First-principles data

[BEEF-vdW on rev-vdW-DF2 geometries] pristine Mo(110), ordered monolayer of the phosphonic acid C12H24F3O3P (R-PO(OH)2 → RPO3H* + ½ H2, R = 12,12,12-trifluorododecyl), packing density 4.77 molecules/nm², 1 per supercell (remark: this kind of calculation missed its lab check; such changes were mostly too negative): Φ_coated − Φ_uncoated = -1.01 eV
[r2SCAN+rVV10 on rev-vdW-DF2 geometries] pristine Au(111), ordered monolayer of the phosphonic acid C18H39O3P (R-PO(OH)2 → RPO3H* + ½ H2, R = octadecyl), packing density 4.58 molecules/nm², 1 per supercell (remark: this kind of calculation missed its lab check; such changes were mostly too negative; without the herringbone reconstruction): Φ_coated − Φ_uncoated = -0.99 eV
[BEEF-vdW on rev-vdW-DF2 geometries] bare (0001) surface of α-Al2O3, ordered monolayer of the phosphonic acid C11H25O3P (R-PO(OH)2 → RPO3H* + H*, R = undecyl, H* on a surface anion), packing density 2.56 molecules/nm², 1 per supercell (remark: this kind of calculation missed its lab check; such changes were mostly too negative; protons moved, so the layer isn't quite the equation's product; includes a rearrangement of the surface): WF shift vs. uncoated substrate (flat-band vacuum-level step) = -0.28 eV
[BEEF-vdW on rev-vdW-DF2 geometries] (0001) surface of β-Si3N4 with OH and NH coverages of 6.0 and 6.0 nm⁻², ordered monolayer of the silanetriol C6H8O3Si (O-H* + R-Si(OH)3 → O-Si(OH)2R* + H2O, R = phenyl), packing density 2 molecules/nm², 1 per supercell (remark: this kind of calculation missed its lab check; such changes were mostly too negative; the silanes aren't cross-linked): WF shift vs. uncoated substrate (flat-band vacuum-level step) = -1.99 eV
[BEEF-vdW on rev-vdW-DF2 geometries] hydroxylated (0001) surface of α-quartz SiO2 (geminal silanols, 9.7 OH/nm²), ordered monolayer of the silanetriol C2H8O3Si (O-H* + R-Si(OH)3 → O-Si(OH)2R* + H2O, R = ethyl), packing density 4.87 molecules/nm², 1 per supercell (remark: this kind of calculation missed its lab check; such changes were mostly too negative; the silanes aren't cross-linked): WF shift vs. uncoated substrate (flat-band vacuum-level step) = -0.97 eV
[optB88-vdW on rev-vdW-DF2 geometries] pristine Ru(0001), ordered monolayer of the carboxylic acid C7H6O2 (R-COOH → RCOO* + ½ H2, R = phenyl), packing density 4.54 molecules/nm², 2 per supercell (remark: this kind of calculation missed its lab check; such changes were mostly too negative; noisy by about 0.05 eV): Φ_coated − Φ_uncoated = -1.78 eV
[rev-vdW-DF2] clean TiN(100) surface, ordered monolayer of the thiol C2H6S (R-SH → RS* + ½ H2, R = ethyl), packing density 4.48 molecules/nm², 2 per supercell (remark: this kind of calculation missed its lab check; such changes were mostly too negative): Φ_coated − Φ_uncoated = 0.90 eV
[BEEF-vdW on rev-vdW-DF2 geometries] (111) face of Si with one Si–H bond per top-layer atom, ordered monolayer of the alkene C14H12 (Si-H* + R-CH=CH2 → Si-CH2CH2R*, R = biphenyl-4-yl), packing density 5.21 molecules/nm², 2 per supercell (remark: this kind of calculation missed its lab check; such changes were mostly too negative): WF shift vs. uncoated substrate (flat-band vacuum-level step) = -0.71 eV